Computed values

- InAlAsBi (Pmm2, No. 25), -1% biaxial strain in the (100) plane: PBEsol energy relative to the unstrained cell 1.835 meV/atom, mean in-plane stress, positive in tension -0.979 GPa
- calcite-type MnCO3: PBEsol (remark: doubtful) hole mass (harmonic mean over directions) 3.133 m_e
- tungsten titanium ruthenium oxide (WTiRu2O8) (P2/m, No. 10): PBE volume 10.9 Å³ per atom
- Co7PtPd6 intermetallic (P4/mmm, No. 123), at 4 GPa: vdW-DF2 magnetic moment 1.09 μB per atom